{"compound": "K2Pt(CO3)2", "space_group": "C2/m", "method": "r2SCAN", "electric field gradient V_zz at K [×10²¹ V/m²]": 0.62, "η of the EFG at K": 0.21, "absolute value of eQV_zz/h at the potassium nucleus [MHz]": 0.902, "maximum potassium nuclear quadrupole resonance (NQR) frequency [MHz]": 0.454, "electric field gradient V_zz at C [×10²¹ V/m²]": 2.92, "η of the EFG at C": 0.45}
{"compound": "Nb4VMo", "space_group": "No. 164", "method": "r2SCAN", "absolute value of eQV_zz/h at the molybdenum nucleus [MHz]": 1.14, "maximum molybdenum nuclear quadrupole resonance (NQR) frequency [MHz]": 0.341}
{"compound": "YFe2B2", "space_group": "No. 2", "method": "r2SCAN", "yttrium 4d occupation number per atom": 2.1, "E_F-referenced center of mass of the occupied Y 4d partial DOS [eV]": -2.64, "iron 3d occupation number per atom": 6.7, "E_F-referenced center of mass of the occupied Fe 3d partial DOS [eV]": -2.54, "boron 2p occupation number per atom": 2.7, "E_F-referenced center of mass of the occupied B 2p partial DOS [eV]": -3.58}
{"compound": "MnAgZn6", "space_group": "No. 123", "method": "r²SCAN with spin–orbit coupling", "μ₀M_spin [T]": 0.35}